Calculations on GaMe3 adsorbed on bare Ni(111) (coverage 1.20 per nm², reacted: split into GaCH3 (on Ni) and 2 × CH3 (on Ni), 2 Ga-C bonds opened) with rev-vdW-DF2 yield a shortest bond length between an Ga atom of the adsorbate and an Ni atom of the surface of 2.35 angstrom.
Calculations on monoclinic (P21/c) Hf0.5Zr0.5O2 with Sc on 6.25% of the cation sites and compensating vacancies on 1.56% of the O sites (clamped to the polar phase's (001) plane at 0% biaxial strain, in its own lowest orientation, one quasi-random Hf15Zr15Sc2O63 cell) with LDA (remark: not checked against measurements) yield a pseudocubic short-axis length of 4.996 angstrom, an intermediate pseudocubic lattice constant of 5.187 angstrom and a longest pseudocubic axis of 5.226 angstrom.